DFT results

rVV10 gives zinc-site indium (site 2 of 2) in monoclinic ZnSbN [Cm] (1 of 10 replaced) a lattice constant a of 8.000 Å, a lattice constant b of 3.478 Å, a lattice constant c of 11.00 Å, a mean distance from the doped site to its 7 nearest neighbours of 3.028 Å and a change in volume per atom of 4.199 %.
HSE06 hybrid DFT gives a neutral vacancy on the scandium sublattice (4-fold site) in orthorhombic Sc₂InN [Cmcm] (32 atoms per supercell) a density of states within about 0.4 eV of the Fermi level of 0.383 states/eV per atom.